## LaTaO4 (Cmc21)
DFT-r2SCAN results
calculated widest gap in the density of states around EF: 3.887 eV
calculated ε(lowest unoccupied) − ε(highest occupied): 3.887 eV

## GeSnI4, Ag substituting for Sn in a sheet, 25% Ag
DFT-PBE results
calculated widest gap in the density of states around EF: 2.011 eV
calculated ε(lowest unoccupied) − ε(highest occupied): 0.000 eV